First-principles data

| crystal | symmetry | system | functional | remark | lowest optical-branch frequency at the BZ center (negative for an imaginary mode) [cm⁻¹] |
|---|---|---|---|---|---|
| Hf2CoN | Cmcm | -0.8% uniaxial strain along [010] | GGA-PBEsol | - | 54.36 |
| MgScCu2 | Fm-3m | -2% biaxial strain in the (111) plane | r²SCAN | - | 91.71 |
| Pt5Mg | P4/mmm | - | EAM (force field) | - | 38.75 |
| Fe<sub>2</sub>AlGa<sub>3</sub>O<sub>8</sub> | R-3m, no. 166 | - | GGA-PBEsol | not the ground state | 125.4 |